crystal; symmetry; case; theory; remark; equilibrium activation energy of diffusion by Mo vacancies, from its most stable site (Mo-rich) [eV]; equilibrium activation energy of diffusion by Mo vacancies, from its most stable site (Si-rich) [eV]
cubic trimolybdenum silicide; #223; solute Re atoms, element-rich limits at μ_i = μ_i(pure element) or where a vacancy formation energy reaches zero, other compounds neglected; PBEsol on r2SCAN geometries; the same calculation in r2SCAN missed its lab check; 5.21; 4.72
tetragonal molybdenum disilicide; #139; solute Fe atoms, element-rich limits at μ_i = μ_i(pure element) or where a vacancy formation energy reaches zero, other compounds neglected; PBEsol on r2SCAN geometries; "the same calculation in r2SCAN missed its lab check; may not be converged with the cell's size; this route is in doubt"; 9.83; 8.03